| compound | space group | case | functional | result |
|---|---|---|---|---|
| MoB3 | R-3m | Ga substituting for B, 1 in 24 | v2-sregTM | DOS near E<sub>F</sub> (about ±0.4 eV) 0.139 states/eV per atom |
| CdNb2O6 | Amm2 | - | r²SCAN | atomic volume 19.6 Å³/atom |